| compound | space group | case | method | remark | result |
|---|---|---|---|---|---|
| Si | - | B–In complex (B_{Si}–In_{Si}), charge -1, spin 1/2, about C3v symmetry, nucleus: Si with 4 Si at 2.36 to 2.39 Å, 3.54 Å from the atom with the most spin, mean of 3 alike | DFT-HSE06 | the isotropic part lacks core polarization | Fermi-contact hyperfine coupling a for silicon-29 -31.9 MHz; ²⁹Si dipolar hyperfine coupling T (A∥ = a_iso + 2T) -6.89 MHz |
| amorphous In-Ga oxide (In:Ga = 1:5) | - | O atom (neighbours In at 2.06 Å (which has 6 O), In at 2.08 Å (5 O), In at 2.09 Å (5 O); 2.51 Å from the defect) at interstitial H (charge 0; as H on metal; nearest metals Ga at 2.2 Å, Ga at 2.9 Å, In at 3.1 Å, Ga at 3.3 Å and Ga at 3.3 Å) | HSE06 on r2SCAN geometries | a learned potential made the glass; the structure isn't a minimum in HSE06; this form is never the stable one in HSE06 | ¹⁷O isotropic hyperfine coupling constant -18.8 MHz; smallest-magnitude ¹⁷O A-tensor principal component -14.2 MHz; intermediate-magnitude ¹⁷O A-tensor principal component -14.3 MHz; largest-magnitude principal value of the ¹⁷O hyperfine tensor -27.9 MHz |
| wurtzite-phase Al0.75Sc0.25N (0001) layer between two grounded Co (0001) contacts | - | 8 cation planes thick, ordered alloy with zigzag chains of the rarer cation, hcp Co strained to fit the film, abrupt single-domain model, planes counted from the interface that the polarization points away from | r2SCAN+rVV10 | not checked against measurements; an electrode reconstructed | DOS at the Fermi level in cation layer 7 0.0059 per eV per cation; DOS at the Fermi level in cation layer 8 0.027 per eV per cation |
| a-In–Ga–Zn–O with cation ratio In:Ga:Zn = 2:1:2 | - | O atom (neighbours Ga at 1.80 Å (which has 4 O), Zn at 2.04 Å (5 O), In at 2.07 Å (6 O); 2.8 Å from the defect) at interstitial H (charge -1; as H on metal; nearest metals Zn at 1.7 Å, In at 1.8 Å, In at 2.4 Å, In at 3.1 Å and Zn at 3.6 Å) | HSE06 ΔSCF on r2SCAN geometries | not checked against measurements; a learned potential made the glass; usually not the lowest form at this charge; without the cell's charged background, about 0.2 eV higher per unit of positive charge | O 1s core-level binding energy shift relative to the O average in the defect-free film -0.88 eV |
| SiH2(NHtBu)2 adsorbed on bare Ir(111) | - | coverage 0.63 per nm², intact | vdW-DF2 | the same calculation in r2SCAN+rVV10 missed its lab check; at best metastable, as a reacted form is lower in r2SCAN+rVV10 | E_slab+ads − E_slab − E_ads,free -1.11 eV |
| CSi | F-43m | C primary knock-on atom (PKA), individual trajectory, 184-atom cell, T = 0 K, struck atom bound to 4 Si atoms and given 46.9 eV of kinetic energy, directed about 3° from [-1-1-1] and 3° from the direction of a bonding partner, Si atom 1.9 Å forward along the recoil axis at a lateral offset of 0.1 Å | DFT-r2SCAN | not checked against measurements | highest potential energy of any trajectory frame, referenced to the ideal crystal 38.17 eV |
| gas-phase ion-pair formation e⁻ + SiH2(OSiMe3) → SiH2⁻ + OSiMe3⁺ (rearranged) + e⁻ | - | - | PBE0-D3(BJ)//ωB97X-D3(BJ) | not checked against measurements | 0 K thermochemical limit for the reaction 9.33 eV |
| S substituting for Ni at the (110) twin boundary in MnP-type NiSi | - | one solute atom per 0.68 nm² | DFT-PBEsol | not checked against measurements; the fracture surfaces are metastable | free-surface minus interface segregation energy per solute atom (Rice-Wang, negative = embrittling), with the most stable site on either fracture surface -4.07 eV |
| a-HfO2 surface, F surface density 6.7 nm⁻² | - | reaction Hf* + 4 F* + 3 C2H6(g) → Hf vacancy + HfF(C2H5)3(g) + 3 HF(g) at a top Hf atom (originally bonded to 5 F and 1 O), periodic surface cell, 1.19 nm² in area | RPBE//r2SCAN+rVV10 | r2SCAN+rVV10 missed its lab check on which materials etch; one patch of a glass that a learned potential made; the surface is metastable, as it has a lower form | overall reaction energy per removed atom 8.99 eV |
| gaseous CuF(vtms) | - | name: fluoro(vinyltrimethylsilane)copper | binary-encounter-Bethe (BEB) theory on Hartree-Fock orbitals with an ωB97M-V threshold | not checked against measurements; its ionization threshold is unsure; Hartree-Fock's electronic state may differ from DFT's | σ_ion (total, electron impact, 70 eV) 17.8 Å²; σ_ion (total, electron impact, 100 eV) 18.2 Å²; σ_ion (total, electron impact, 200 eV) 15.6 Å²; σ_ion (total, electron impact, 500 eV) 9.94 Å²; σ_ion (total, electron impact, 1000 eV) 6.26 Å² |
| Pt | Fm-3m | free-standing 0.93 nm diameter [111] nanowire, 31 atoms per repeat, 300 K, current along the wire | RPBE on rescaled PBEsol geometries | not checked against measurements; very sensitive to the Fermi level | ballistic conductance 9.00 G₀; ballistic conductance per unit cross-sectional area 0.979 ×10¹⁵ S/m²; ballistic conductance per unit area relative to bulk 0.492; σ/σ_bulk (same constant τ) 0.176 |
| rutile TiO2 | - | (001) film clamped to the lattice of SnO2, space group I-4, the ideal rutile cell's axes a ≤ b | PBEsol on r2SCAN+rVV10 geometries | not checked against measurements | average a-axis dynamical effective charge of titanium 5.41 e; bb component of the Born effective charge tensor averaged over Ti sites 5.41 e; ⟨Z*_cc⟩ of Ti 7.45 e; average a-axis dynamical effective charge of oxygen -2.70 e; bb component of the Born effective charge tensor averaged over O sites -2.70 e; ⟨Z*_cc⟩ of O -3.72 e |
| amorphous Al2O3 with 7.2 OH sites per square nanometer on which Ru(PhEt)(Et-chd) has chemisorbed by Ru-O bond formation and H transfer from surface O-H to the Et-chd ligand | - | reaction Ru(PhEt)(Et-chd·H)* + H2 → RuH(PhEt)* + Et-chd·H2, 1.11 nm² of surface per supercell | r2SCAN+rVV10 | not checked against measurements; a higher saddle may lie on the way; a lower path may exist; its electronic state is in doubt; one patch of a glass that a learned potential made; the slab has a lower form | E_TS − E_IS, with the adsorbed state as initial state (IS) 1.49 eV; E_TS − E(separated reactants) 1.39 eV |
| gaseous SiH3(NMe2) | - | name: (dimethylamino)silane | ωB97M-V without VV10//ωB97X-D3(BJ) | not checked against measurements | isotropic static electronic polarizability 9.46 Å^3 |
| a-In–Ga–Zn–O with cation ratio In:Ga:Zn = 2:2:1 | - | Ga atom (bonded to 4 O at 1.82 to 1.88 Å) (the higher in coupling of 2 such), quenched sample no. 8, free of defects | HSE06 on r2SCAN geometries | such values missed their lab check; a learned potential made the glass | C_Q(⁷¹Ga) 19.2 MHz |
| dissociation of adsorbed CCHCHCHCCH2CH2CHO into adsorbed CCHCHCHCCH2CH2CO and H on Rh(111) | - | - | rev-vdW-DF2 | this method missed its lab check | reaction barrier measured from the adsorbed reactant 0.15 eV |
| amorphous InGaZnO4 with an OH coverage of 6.9 nm⁻² | - | etch step *In + *OH + HCl(g) → *In-Cl + H2O(g) (HCl turning OH into H2O, with its Cl going to In), periodic surface cell, 1.16 nm² in area | HSE06-D3(BJ)//r2SCAN+rVV10 | not checked against measurements; no saddle was found; one patch of a glass that a learned potential made; the barrier from the intact adsorbed state is unknown; the surface is metastable, as it has a lower form | E_a,overall (largest rise from any state to a later one, incl. desorption) 0.43 eV |
| oxidative addition reaction RhCl(CO)2 + NH3 → RhH(NH2)Cl(CO)2 in the gas phase | - | - | CCSD(T)//ωB97X-D3(BJ) | the same calculation in ωB97M-V missed its lab check on transition metals' reaction enthalpies | reaction enthalpy ΔH_r (298 K) 25.5 kJ/mol |
| MgO | Fm-3m | Pd on Mg's site | DD-RSH-CAM | - | highest stable charge state 2 e; lower limit of the stable charge states -2 e |
| SiClF2(a) → SiClF(a) + F(a) on the Si-terminated (110) face of Mo3Si | - | - | rev-vdW-DF2 | - | breaking Si-F bond distance at the TS 2.64 Å; transition-state imaginary-mode wavenumber with immobile slab atoms, sign dropped 38 cm⁻¹; net Bader charge of the adsorbate at the transition state -0.84 e; ZPE correction to E_a,fwd -0.03 eV |
| dissociation of rearranged SiClI3⁺ into SiClI2 and I⁺ in the gas phase | - | - | ωB97M-V//ωB97X-D3(BJ) | not checked against measurements | dissociation energy D_0 3.90 eV |
| α-cristobalite SiO2(101) with 4.9 single silanols per nm² | - | reaction O-SiH(NMe2)2* + O3 → O-SiH(NMe2)(NMeCH2-OOOH)* (oxidant's insertion; following O-H* + SiH(NMe2)3 → O-SiH(NMe2)2* + HNMe2; the grafted Si is bonded to one O of the surface), 1.63 nm² cell | r2SCAN+rVV10 | the saddle covers only a later part of the step; the saddle may be that of another motion | Bader net atomic charge on the reacting C atom, transition state 0.80 e; Bader net atomic charge on the reacting H atom, transition state 0.58 e |
| freestanding Hf0.5Zr0.5O2 membrane with (001) faces and 6 cation layers, derived from the polar oIII polymorph (Pca2_1) | - | polar axis c, Hf and Zr in alternate planes, at +3% biaxial strain, with 1 × (OH⁻ added on the positive face and H⁺ added on the negative face) per 28 Å² cell | r2SCAN+rVV10 | not checked against measurements; includes the effect of the field from its faces' net charge; rough, as the bare film leaves this phase | E_ads per charge pair put on the faces of the bare film by taking up H2O (negative if favourable) -0.830 eV |
| gas-phase ion-pair formation e⁻ + Cu(acac)(N2) → Cu(N2)⁺ + acac⁻ + e⁻ | - | acac: acetylacetonato | B2GP-PLYP-D3(BJ)//ωB97X-D3(BJ) | not checked against measurements | 0 K thermochemical limit for the reaction 8.31 eV |